Simulation summary

r2SCAN on r2SCAN+rVV10 geometries run on a free-standing (-111) film of 6 cation layers cut from monoclinic (P21/c) HfO2, 2×1 cell, bare, doped with 2 La for Hf and 1 O vacancy per 87 Å² cell, dopants in the outermost cation layer (remark: not checked against measurements) finished: solution energy (taking up hexagonal La2O3 and giving off monoclinic HfO2) = -0.706 eV per La, change on doping in the vacuum-level step (face near the dopants minus far face) = -0.85 eV
PBEsol on r2SCAN+rVV10 geometries run on free-standing (111) slab of monoclinic (P21/c) ZrO2 with 6 cation layers, clean, 1 La-for-Zr substitution and 1 H interstitial per surface cell of 49 Å², dopants in the outermost cation layer (remark: not checked against measurements) finished: solution energy (taking up hexagonal La2O3 and H2O and giving off monoclinic ZrO2) = -1.704 eV per La, change on doping in the vacuum-level step (face near the dopants minus far face) = -0.95 eV